First-principles data

| Compound | Case | Method | Remark | Quadrupole coupling C_Q of ⁶⁷Zn [MHz] |
|---|---|---|---|---|
| low-density amorphous InGaZnO₄ (4.75 g/cm³) | Zn atom (bonded to 3 O; to 4 O without the defect; 2.50 Å from the defect) at an O vacancy holding two H (charge 0; as two H on metals; the missing O was bonded to 2 In and 1 Zn; nearest metals In at 2.1 Å, In at 2.5 Å, Zn at 2.5 Å, Zn at 2.6 Å and Zn at 3.7 Å) | LAK on r²SCAN geometries | such values missed their lab check; a learned potential made the glass | 58.1 |